Simulation summary

BaBe2ZnB2O6F2 (P-3), at 2 GPa by PBEsol → calculated band-gap energy 5.3 eV